When the etch step (*N)3SiF + H2O(g) → (*N)2SiF(OH) + *NH (H2O breaking the Si-N back bond) on amorphous Si3N4 slab bearing 4.3 NH2 and 4.3 NH per square nanometer of surface (at the Si that starts bonded to F at 1.61, N at 1.74, N at 1.74 and N at 1.75 Å, whose 1.74 Å bond breaks, 1.16 nm² cell) is calculated with r2SCAN+rVV10 (remark: one patch of a glass that a learned potential made; one site of one small amorphous model; the surface is metastable, as it has a lower form), the Hirshfeld charge on the reacting Si atom at the transition state is 0.50 e, the Hirshfeld charge on the reacting O atom at the transition state is -0.16 e and the Hirshfeld charge on the reacting H atom at the transition state is 0.10 e.